DFT results

When a Ga atom (bonded to 5 O; 3.76 Å from the defect) at interstitial H (charge -1; as H on metal; nearest metals Zn at 1.6 Å, Zn at 1.7 Å, In at 3.2 Å, In at 3.4 Å and Zn at 3.4 Å) in amorphous InGaZnO4 of low density (5.53 g/cm³) is calculated with r2SCAN meta-GGA (remark: not checked against measurements; a learned potential made the glass; usually not the lowest form at this charge; without the cell's charged background, about 0.2 eV higher per unit of positive charge; with the core hole its sign may differ), the Ga 1s binding energy shift without final-state effects, relative to the Ga average in the defect-free film is 0.17 eV and the Ga 1s binding energy shift without final-state effects, relative to the same atom in the absence of the defect is 0.09 eV.